Calculated properties

At the r²SCAN+rVV10 level, the reaction N-W(NtBu)2(NMe2)* + N2H4 → N-W(NtBu)2(NHNH2)* + HNMe2 (co-reactant's ligand exchange; following N-H* + W(NtBu)2(NMe2)2 → N-W(NtBu)2(NMe2)* + HNMe2; the grafted W is bonded to one NH of the surface) on β-Si3N4(0001) with 6.0 NH2 and 6.0 NH per nm² (1.50 nm² cell) shows a final-state W–N bond length (new bond) of 1.95 Å and a final-state H–N bond length (new bond) of 1.03 Å.